[DFT-r2SCAN] 1T-GeS2 (P-3m1): electron-phonon coupling λ with 0.1 electrons per atom in r2SCAN = 0.56, logarithmic mean energy of the phonons that couple with 0.1 electrons per atom in r2SCAN = 21.3 meV, superconducting temperature by anisotropic theory with 0.1 electrons per atom in r2SCAN = 4.0 K, superconducting temperature with 0.1 electrons per atom in r2SCAN = 4.0 K
[DFT-r2SCAN] 4H-SiC: electron-phonon coupling λ with 0.1 electrons per atom in r2SCAN = 0.41, logarithmic mean energy of the phonons that couple with 0.1 electrons per atom in r2SCAN = 49.4 meV, superconducting temperature by anisotropic theory with 0.1 electrons per atom in r2SCAN = 2.4 K, superconducting temperature with 0.1 electrons per atom in r2SCAN = 2.5 K [lab value: SiC (phase not stated): superconducting temperature 1.4 K (B-doped)]
[DFT-r2SCAN] Al2S3 (P-3m1): electron-phonon coupling λ with 0.1 electrons per atom in r2SCAN = 0.28, logarithmic mean energy of the phonons that couple with 0.1 electrons per atom in r2SCAN = 22.0 meV, superconducting temperature by anisotropic theory with 0.1 electrons per atom in r2SCAN = 0.0 K, superconducting temperature with 0.1 electrons per atom in r2SCAN = 0.0 K
[DFT-r2SCAN] In8As7P (F-43m): electron-phonon coupling λ with 0.1 electrons per atom in r2SCAN = 0.50, logarithmic mean energy of the phonons that couple with 0.1 electrons per atom in r2SCAN = 7.5 meV, superconducting temperature by anisotropic theory with 0.1 electrons per atom in r2SCAN = 1.0 K, superconducting temperature with 0.1 electrons per atom in r2SCAN = 0.9 K
[DFT-r2SCAN] BeSnAsP (Cc): electron-phonon coupling λ with 0.1 electrons per atom in r2SCAN = 1.07, logarithmic mean energy of the phonons that couple with 0.1 electrons per atom in r2SCAN = 12.1 meV, superconducting temperature by anisotropic theory with 0.1 electrons per atom in r2SCAN = 10.8 K, superconducting temperature with 0.1 electrons per atom in r2SCAN = 10.6 K
[DFT-r2SCAN] AgScSe2 (P-3m1): electron-phonon coupling λ with 0.1 electrons per atom in r2SCAN = 0.31, logarithmic mean energy of the phonons that couple with 0.1 electrons per atom in r2SCAN = 14.4 meV, superconducting temperature by anisotropic theory with 0.1 electrons per atom in r2SCAN = 0.1 K, superconducting temperature with 0.1 electrons per atom in r2SCAN = 0.1 K